formula & space group & system & theory & remark & result \\
\hline
4H-SiC & P63mc & diffusion of silicon-site sulfur via silicon vacancies, path: the lowest for long-range travel within one plane, charge -2 & r2SCAN & not checked against measurements & migration barrier 4.54 eV \\
Al adatom on Al-terminated L12 Al3Sc(110) & - & bulk-terminated, minimum-surface-energy termination & PBEsol & the same calculation in r2SCAN missed its lab check on pure metals' adatoms & migration barrier (along [001]) 0.90 eV; activation energy of diffusion, formation plus migration (along [001], stoichiometric crystal at 300 °C) 1.13 eV; migration barrier (across [001]) 0.69 eV; activation energy of diffusion, formation plus migration (across [001], stoichiometric crystal at 300 °C) 0.91 eV \\